DFT results

When TaRuP in Pnma (r2SCAN structure, axes b < a < c) is calculated with LAK + Boltzmann transport with a constant mean free path (remark: not checked against measurements), the relative resistivity change in a transverse magnetic field (orbital effect, averaged over three axes, B times mean free path of 100 T nm) is 1.6 %, the relative resistivity change in a transverse magnetic field (orbital effect, averaged over three axes, B times mean free path of 1000 T nm) is 60 %, the longitudinal orbital magnetoresistance Δρ/ρ at Bℓ = 100 T nm, averaged over three axes is 0.52 % and the longitudinal orbital magnetoresistance Δρ/ρ at Bℓ = 1000 T nm, averaged over three axes is 10 %.

We ran HSE06 on r2SCAN geometries on an O atom (bonded to 4 Zn; 3.66 Å from the defect) at an O vacancy holding one H (charge -1; as H on metal; the missing O was bonded to 3 Ga; nearest metals In at 1.6 Å, Zn at 1.7 Å, In at 2.6 Å, Ga at 2.7 Å and Zn at 3.9 Å) in amorphous mixed oxide of indium, gallium and zinc in the atomic proportions 1:2:1 (remark: such values missed their lab check; a learned potential made the glass; metals trap two of the electrons, and in HSE06 such forms are almost never as stable as charge +1) and found that its ¹⁷O quadrupole coupling constant (C_Q) is -2.41 MHz.

We ran transition-state theory on r2SCAN+rVV10 on the reaction O-H* + hexyne → O-(hexyne·H)* (hexyne = 3-hexyne) on amorphous TiO2 with 4.1 OH/nm² (1.46 nm² cell, gas at 10 Pa) (remark: this method missed its lab check on sticking probabilities; one patch of a glass that a learned potential made; the saddle may be that of another motion) and found that its Arrhenius activation energy of the surface reaction starting from the adsorbed state at 250 °C is 0.98 eV, its log₁₀ of the Arrhenius prefactor for the surface reaction starting from the adsorbed state, in s⁻¹, at 250 °C is 11.6, its log10(k/s⁻¹) from the adsorbed state at 250 °C is 2.1, its log10 of the rate constant of the reverse reaction in s⁻¹ at 250 °C is 1.4 and its log10 of the forward turnover frequency in s⁻¹ at 250 °C, neglecting the reverse reaction is -2.5.

We ran B2GP-PLYP-D3(BJ)//ωB97X-D3(BJ) on the gas-phase ion-pair formation e⁻ + NMe2Pr → (CH3)2NCHCH2CH3⁺ + H⁻ + e⁻ (parent molecule: N,N-dimethylpropylamine) (remark: not checked against measurements) and found that its minimum energy thermochemically required for the reaction at 0 K is 8.28 eV.

When the reaction Ca(CH3)* + F* → Ca vacancy + CaF(CH3)(g) at a top Ca atom (originally bonded to 7 F) on (111) surface of CaF2 (1.52 nm² cell) is calculated with r2SCAN+rVV10 (remark: not checked against measurements), the ΔE_des of the etch product is 6.12 eV.

When Zn in place of one Rh atom 4.0 Å below the Rh(110) surface is calculated with r2SCAN+rVV10 on rescaled rev-vdW-DF2 geometries (remark: the same calculation in rev-vdW-DF2 missed its lab check on pure metals; run without spin, though it may be magnetic), the formation energy of substitutional Zn on the Rh site (referenced to the elemental solids) is -0.64 eV and the segregation energy ΔE_seg referenced to a like site 5.2 Å beneath the surface (negative values favour this site) is -0.02 eV.

When the reaction O-H* + HfCp(OMe)3 → O-Hf(C5H5)(OMe)2* + MeOH (HfCp(OMe)3 = (cyclopentadienyl)trimethoxohafnium) at a full inhibitor layer of bis(dimethylamino)dimethylsilane (bound by SiMe2(NMe2)2 + H* → SiC4H12N* + C2H7N; 2.1 per nm²) on amorphous SiO2 with 4.1 OH/nm² (1.45 nm² cell, gas at 10 Pa) is calculated with transition-state theory on ωB97M-V//r2SCAN+rVV10 (remark: not checked against measurements; one patch of a glass that a learned potential made; the slab has a lower form; with estimated vibrations), the Arrhenius activation energy of the surface reaction starting from the adsorbed state at 250 °C is 0.58 eV, the log10(k/s⁻¹) from the adsorbed state at 250 °C is 2.8, the log10 of the rate constant of the reverse reaction in s⁻¹ at 250 °C is 6.0 and the lg of the reactive collision probability at the surface at 250 °C is -7.7.

We ran ωB97M-V//r2SCAN+rVV10 on the reaction SiH4(g) → SiH3* + H* (dissociative adsorption; SiH3 goes to the P atom and H to the Ga atom) at the two atoms of one dimer (bare Ga and bare P) on clean GaP(001)-2×4 with mixed dimers (2.36 nm² cell) (remark: not checked against measurements) and found that its precursor-state adsorption energy before reaction (negative = bound) is -0.25 eV and its energy of the product relative to the separated reactants is -0.90 eV.

We ran HISS on N_O in a-InGaZnO4 (at an O site originally bonded to Ga at 1.85 Å, Ga at 1.86 Å, Zn at 2.11 Å, Fermi level at the conduction band minimum, against ½N2 and ½O2) (remark: a learned potential made the glass; not checked against measurements, and a related check on crystals missed; one site in one model; includes a lasting rearrangement of the glass) and found that its defect formation energy, q = +1 is 5.71 eV.

When an ordered monolayer of the thiol C12H10S (R-SH → RS* + ½ H2, R = biphenyl-4-yl) on bare Pt(111) (3.75 molecules per nm², 1 per cell) is calculated with rev-vdW-DF2 (remark: this kind of calculation missed its lab check; such tilts were far too large), the tail tilt angle θ from the surface normal is 41 degrees.

When dissociative electron capture by P(CF3) in the gas phase to form P⁻ and CF3 is calculated with ωB97M-V//ωB97X-D3(BJ) (remark: not checked against measurements), the minimum energy thermochemically required for the reaction at 0 K is 1.94 eV.

When a C atom (in C4H12NSi; bonded to 3 H and Si; one of 2 alike) of reacted SiMe2(NMe2)2 (split into C4H12NSi (on Al and N) and C2H6N (on Al)) on bare AlN(10-10) (coverage 1.08 per nm²) is calculated with r2SCAN on r2SCAN+rVV10 geometries (remark: other products may be lower), the Bader effective charge of carbon in the ground state is -0.79 e, the net Bader charge of the core-ionized carbon atom, core-hole charge included is -1.42 e and the increase in the adsorbate's Bader electron population with the core hole (an overestimate of the charge transfer) is 0.16.